Crystal  Symmetry  Case  Functional  Average nearest-neighbor distance [Å]  Extent of the slab's atomic coordinates along the surface normal [Å]  Shortest interatomic distance d_min [Å]
YScInN3  P3m1  (11-20) slab, 10.0-Å-thick slab  PBEsol  2.170  8.475  2.043